Nb4CN2 (I-4m2), O substituting for N (site 2 of 2), 1 in 10 by r2SCAN => substitution energy -1.19 eV
MnFeNi2 (I-4m2), (100) surface, 3.6 Å film by PBE => mean distance to the nearest neighbour 2.392 Å, distance between the film's outermost nuclei 2.544 Å, shortest distance between two atoms 2.363 Å
silver hydrogen fluoride (AgHF2) (R-3m), (10-10) facet, 8.9 Å film by r2SCAN => calculated smallest direct gap 1.103 eV
CdI2-type platinum diselenide, 2D slab, 1 layer by PBE => calculated smallest direct gap 1.625 eV